Calculated properties

We ran r2SCAN+D3(BJ) on WMo₂Se₄Te₂ (P6̄m2) and found that its formation energy is -0.49 eV per atom.